DFT results

formula & theory & remark & result \\
\hline
SnS$_{2}$(0001)/TaBO$_{4}$(100) interface & r2SCAN+rVV10 & - & work of separation per unit area 0.317 J/m^2; smallest cross-interface atomic separation 3.08 angstrom; interfacial dipole energy -0.0207 eV \\
DyH$_{2}$(110)/YAlO$_{3}$(100) interface & r2SCAN+rVV10 & this method failed a lab check: work of separation & work of separation per unit area 1.83 J/m^2 \\
ScAuSn(110)/Li$_{2}$AgSb(110) interface & r2SCAN+rVV10 & - & work of separation per unit area 2.09 J/m^2; smallest cross-interface atomic separation 2.72 angstrom; interfacial dipole energy 0.324 eV \\
P63/mmc Os(10-10) on Fm-3m HfN(100), fit 2 & r2SCAN+rVV10 & - & work of separation per unit area 3.95 J/m^2; smallest cross-interface atomic separation 2.29 angstrom; ΔΦ (film relative to the substrate) 2.95 eV \\
P4/nmm BiOI(001) on P4/nmm LaSF(001) & r2SCAN+rVV10 & - & work of separation per unit area 0.451 J/m^2; smallest cross-interface atomic separation 3.55 angstrom; interfacial dipole energy -0.649 eV \\
V(110) on Y2O3(110) (bixbyite structure) & r2SCAN+rVV10 & this method failed a lab check: a work of adhesion's change between two substrates & interface separation energy 1.72 J/m^2; work of adhesion (lesser of the work of separation and twice the metal surface energy) 1.72 J/m^2; angle of contact 114 deg \\
Pt$_{3}$Ge(112)/MgO$_{2}$H$_{2}$(0001) interface, coincidence cell 2 & r2SCAN+rVV10 & this method failed a lab check: work of separation & work of separation per unit area 0.615 J/m^2 \\
La$_{2}$BiO$_{2}$(103)/Rb$_{2}$S(111) interface & r2SCAN+rVV10 & this method failed a lab check: work of separation & work of separation per unit area 0.409 J/m^2 \\